| formula | symmetry | system | theory | remark | energy relative to the Im-3m order [meV/atom] |
|---|---|---|---|---|---|
| Pd3PtCu4 | P4/mmm | P4/mmm order with 50% unlike pairs | RPA@r²SCAN | - | 27.43 |
| V4MnMo3 | P4/mmm, no. 123 | ordering with P4/mmm symmetry, 33% of pairs unlike | optB88-vdW | doubtful: it includes the strain energy of another functional's geometry | -1.899 |